Simulation summary

compound & space group & system & functional & remark & isolated-step energy per unit length (extrapolated from terrace widths of 4.4 to 13.1 Å) [meV/Å] \\
\hline
Rh & Fm-3m & step along [1-12] on the (110) surface, unreconstructed, one layer high & r2SCAN+rVV10 on rescaled PBEsol geometries & this method missed its lab check; run without spin, though a magnetic state lies lower; not converged with the slab's thickness or the k-mesh & 62.1 \\